Simulation summary

| crystal | symmetry | case | method | remark | result |
|---|---|---|---|---|---|
| amorphous WO$_3$, OH coverage 4.1 nm⁻² (native WOx model) | - | bis(ethylcyclopentadienyl)ruthenium adsorbed on a full inhibitor layer of trimethoxy(propyl)silane (bound by Si(nPr)(OMe)3 + H* → SiC5H13O2* + CH4O; 2.0 per nm²), less one molecule per cell,, A = 1.46 nm² per cell | transition-state theory on HSE06-D3(BJ)//r2SCAN+rVV10 | not checked against measurements; one patch of a glass that a learned potential made; with estimated vibrations | Arrhenius activation energy for molecular desorption (250 °C) 1.06 eV; log10 of the molecular desorption rate constant in s⁻¹ at 150 °C 5.6; log10 of the molecular desorption rate constant in s⁻¹ at 250 °C 8.1; log10 of the molecular desorption rate constant in s⁻¹ at 350 °C 9.7 |
| a-In-Ga-Zn-O (In:Ga:Zn = 4:1:1) containing an H_i defect | - | -1 charge, hydroxyl H on an O linked to Zn at 2.07 Å and In at 2.25, 2.31 Å, next O at 2.51 Å from H | r2SCAN | a learned potential made the glass; this method's wavenumbers just missed their lab check | harmonic wavenumber of the O–H stretching mode 3586 1/cm; O-H bond length 0.969 Å; net Bader charge of H 0.54 e |
| V_O in a-Ga-Zn-O (Ga:Zn = 1:5) | - | 150-atom supercell, sample 3 | DD-PBE0 + transition-state theory with r2SCAN prefactors | a learned potential made the glass; not checked against measurements | Arrhenius activation energy of the defect diffusivity (q = +2, 100–400 °C) 1.69 eV; log10 D$_0$ (cm²/s), q = +2, 100–400 °C -2.1 |
| amorphous Al2O3 with 7.2 OH per nm² | - | tetraisopropoxohafnium adsorbed, 2.22 nm² cell | r2SCAN+rVV10 | includes a surface proton's move; one patch of a glass that a learned potential made; the slab has a lower form | change in the surface-normal dipole moment per cell on adsorption, positive if its positive end is on the vacuum side 0.17 e Å; ΔE$_{ZPE}$ of adsorption 0.11 eV; harmonic ΔS of adsorption at 250 °C and 1 bar -286 J/(mol K) |
| N on O's site in amorphous In-Ga oxide (In:Ga = 1:2) | - | at an O site originally bonded to Ga at 1.81 Å, Ga at 1.86 Å, In at 2.06 Å | HSE06 | a learned potential made the glass; not checked against measurements, and a related check on crystals missed; one site in one model | ΔE$_{rxn}$ of O vacancy filling (½N$_2$ reference, charge 0 → -1, E$_F$ = E$_C$, negative when favored) 0.49 eV; ΔE$_{rxn}$ of O vacancy filling (½N$_2$ reference, charge +2 → -1, E$_F$ = E$_C$, negative when favored) -0.55 eV |
| amorphous InGaZnO4 | - | In atom (bonded to 6 O; 3.77 Å from the defect) at an O vacancy (charge 0; the missing O was bonded to 1 In, 1 Ga and 2 Zn; nearest metals In at 1.7 Å, Ga at 1.7 Å, Zn at 2.4 Å, Zn at 2.8 Å and In at 3.6 Å) | r2SCAN | not checked against measurements; a learned potential made the glass; with the core hole its sign may differ | In 1s XPS binding energy shift (initial-state approximation) referenced to the mean of all In sites in the defect-free film -0.25 eV; In 1s binding energy shift in the initial-state approximation, relative to the same atom without the defect 0.00 eV |
| alpha-Si3N4 | P31c | Pd on Si's site, on the 6c site with 4 N neighbours at a mean 1.74 Å | DD-RSH-CAM | - | shortest Pd–N separation, defect charge +2 1.81 Å; displacement of Pd from the lattice site in charge state +2 0.31 Å; shortest Pd–N separation, defect charge +1 1.84 Å; displacement of Pd from the lattice site in charge state +1 0.33 Å; shortest Pd–N separation, defect charge 0 1.88 Å; displacement of Pd from the lattice site in charge state 0 0.30 Å |
| Si(111):F with one F per top Si | - | etch step (*Si)3Si• + SF6(g) → (*Si)3SiF + SF5(g) (the dangling bond taking F from SF6), surface area of 1.15 nm² per cell | RPBE//r2SCAN+rVV10 | r2SCAN+rVV10 missed its lab check on barriers; semilocal DFT tends to lower or remove radicals' barriers | E$_a$ from the adsorbed state 0.19 eV; energy of the TS referenced to the separated reactants 0.32 eV; reverse barrier from the adsorbed products 1.91 eV; overall energy barrier, desorption included (largest energy rise from any state to any later state) 0.32 eV |
| the reaction CH3O* → CH3* + O* on Si-terminated tetragonal WSi2(112) | - | - | rev-vdW-DF2 | not checked against measurements; the surface itself rearranges | reaction energy relative to isolated adsorbed species, without coadsorbate interactions -1.00 eV |
| methylated amorphous SiO$_2$ as a model for SiOCH, with 2.8 Si–CH$_3$ nm⁻² and 1.4 OH nm⁻² | - | reaction O-H* + HfCl4 → O-HfCl3* + HCl at a full inhibitor layer of butylphosphonic acid (bound by BuPO3H2 + OH* → PC4H10O3* + H2O; 0.7 per nm²), A = 1.45 nm² per cell | r2SCAN+rVV10 | not checked against measurements; one patch of a glass that a learned potential made; the slab may have a lower form | transition-state energy referenced to the reactants at infinite separation 0.22 eV; activation barrier relative to the adsorbed state 1.87 eV; transition-state energy difference between the inhibited and uninhibited surfaces (inhibited − uninhibited, each at its best site) 0.50 eV; reaction energy to the adsorbed products, relative to the separated reactants -0.06 eV; E(separated products) − E(separated reactants) 0.31 eV |
| electron-impact fragmentation of Ge(NCO)$_4$ gas into the positive ion Ge(NCO)$_3$⁺ and the negative ion NCO⁻ | - | - | B2GP-PLYP-D3(BJ)//ωB97X-D3(BJ) | not checked against measurements | 0 K thermochemical threshold energy 8.72 eV |
| gas-phase reaction SiF3(iPr-amd) → SiF3 + iPr-amd | - | iPr-amd: N,N'-diisopropylacetamidinato | a collision-limit estimate on ωB97M(2)//PBE0-D3(BJ) | not checked against measurements | log10 of the upper limit to the high-pressure-limit rate constant (s⁻¹) at 200 °C -31.0; log10 of the upper limit to the high-pressure-limit rate constant (s⁻¹) at 300 °C -22.0; log10 of the upper limit to the high-pressure-limit rate constant (s⁻¹) at 400 °C -15.7 |